DFT results

At the HSE06 at r2SCAN's lattice level, the Hf_La–O_i center in hexagonal lanthanum oxide (charge -1, C3 but nearly C3v symmetry) (remark: the structure may be metastable in r2SCAN) shows an oxygen–hafnium bond distance in the defect center of 1.932 angstrom.